r²SCAN on r²SCAN+rVV10 geometries predicts that a C atom (in C2H6N; bonded to 3 H and N; one of 2 alike) of reacted ZrCp(NMe2)3 (split into C9H17FN2Zr (with F from the slab, with no bond to the surface) and C2H6N (on Si)) on F-covered α-cristobalite SiO₂(101) (F coverage = 4.9 nm⁻²) (adsorption density 0.61 nm⁻²) (remark: other products may be lower) has a ground-state partial charge on C from Bader analysis of 0.38 e, a Bader charge on C in the core-hole state, including the charge of the hole of -0.74 e, a core-hole-induced increase in the adsorbate's Bader electron count (overestimates CT) of 0.09 and an initial-state C 1s CLS range over like atoms (max − min) of 0.24 eV.